Computed values

When the (100) surface of MnNi2Cu (I4/mmm) (7.2 Å film) is calculated with DFT-HSE06 (remark: doubtful: it includes the strain energy of another functional's geometry), the surface energy per unit area is 1.58 J m-2. We ran DFT-HSE06 on a (11-20)-oriented RuCo2Ni surface (P-6m2) (film 3.8 angstroms in thickness) (remark: doubtful: it includes the strain energy of another functional's geometry) and found that its surface energy per unit area is 1.86 J m-2.